Calculated properties

At the PBE+D3(BJ) level, silicon disulfide [Pa-3, #205] shows a total-energy difference E − E_Ibam of 390.8 meV atom⁻¹.
At the SevenNet-0 (machine-learned potential) level, ilmenite-type zinc metasilicate [R-3, #148] shows a total-energy difference E − E_Ibam of 120.5 meV atom⁻¹.